Within optB88-vdW//rev-vdW-DF2, the reaction Rh(cod)(Cp)* + O* → Rh(cyclo[CCHCHCHCH])(cod)* + OH* on Rh(100) (cod: 1,5-cyclooctadiene) (remark: the same calculation in rev-vdW-DF2 missed its lab check) is found to have a transition-state energy relative to the separately adsorbed reactants of 0.87 eV.